First-principles data

At the HSE06 level, the (001) surface of NaCuF3 in Pnma (8.1 Å film) shows an E_vac − E_CBM of 4.0 eV.
According to HISS, a (100) slab of Al6PAs5 in C2 (12.0 Å film) has an E_vac − E_CBM of 4.2 eV.
At the PBEsol level, a (100) slab of ordered In0.4Ga0.6As0.8Sb0.2 in I-4m2 (4.2 Å film) shows an E_vac − E_CBM of 4.0 eV.
According to HSE06, a (11-20) slab of silver chloride in R3m (8.4 Å film) has an E_vac − E_CBM of 4.5 eV. In experiments on AgCl (Fm-3m), the electron affinity is 3 eV.
At the r2SCAN level, a (100) slab of ordered Rb0.5Li0.5Cl in P4/nmm (4.7 Å film) shows an E_vac − E_CBM of 1.1 eV.
At the BLYP level, the (100) surface of Sr3V2O8 in C2 (13.1 Å film) shows an E_vac − E_CBM of 2.0 eV.
At the HSE06 level, the (010) surface of CaBi2O4 in Fdd2 (14.9 Å film) shows an E_vac − E_CBM of 2.3 eV.
According to LDA, a freestanding sheet of Pb2KC2O6F in P63/mmc (1 layer) has an E_vac − E_CBM of 2.3 eV.
According to r2SCAN, the (11-20) surface of TlCdSbBr6 in P312 (3.6 Å film) has an E_vac − E_CBM of 4.2 eV.
At the optB88-vdW level, a freestanding sheet of Ta3TeI7 in P63mc (2 layers) (remark: doubtful) shows an E_vac − E_CBM of 5.2 eV.
At the PBEsol+D3 level, a sheet of BiSbTe3 in R3m (1 layer) shows an E_vac − E_CBM of 4.5 eV.
According to LDA, I substituting for At (2-fold site) in a sheet of LaAt3 (1 in 24) has an E_vac − E_CBM of 4.0 eV.
At the r2SCAN+SOC level, the (010) surface of SiGe in Fmmm (14.3 Å film, hydrogen-capped) shows an E_vac − E_CBM of 3.8 eV.
According to r2SCAN, the (100) surface of CsKS in P4/nmm (7.6 Å film) has an E_vac − E_CBM of 1.0 eV.
At the HSE06 level, the (001) surface of SrMgSn in Pnma (13.1 Å film) shows an E_vac − E_CBM of 2.1 eV.
According to HSE06, a (110) slab of AlCsSe2 in Ama2 (13.8 Å film) has an E_vac − E_CBM of 2.3 eV.
According to r2SCAN, a (110) slab of ZnInScSe3 in Cmcm (7.5 Å film) has an E_vac − E_CBM of 3.4 eV.
At the SG4 level, a sheet of InGeTe3 in P-31m (1 layer) shows an E_vac − E_CBM of 4.2 eV.
At the PBEsol+D3(BJ) level, the (11-20) surface of CdAlSbS in R3m (10.6 Å film) shows an E_vac − E_CBM of 4.0 eV.
According to PBEsol, a (100) slab of CrLiKO4 in I-4 (8.3 Å film) has an E_vac − E_CBM of 4.0 eV.
According to r2SCAN, a freestanding sheet of TlAuBr4 in C2/m (1 layer) has an E_vac − E_CBM of 5.6 eV.
According to PBEsol, the (11-20) surface of InAlSb2 in R3m (4.5 Å film) has an E_vac − E_CBM of 3.8 eV.
According to r2SCAN+rVV10, a (010) slab of ordered Mg0.2Cd0.8Se0.4Te0.6 in Cm (6.7 Å film) has an E_vac − E_CBM of 3.7 eV.
At the r2SCAN level, a (11-20) slab of lead selenide in P63/mmc (4.2 Å film) shows an E_vac − E_CBM of 3.5 eV. In the lab, PbSe (Fm-3m) shows an electron affinity of 4.2 eV.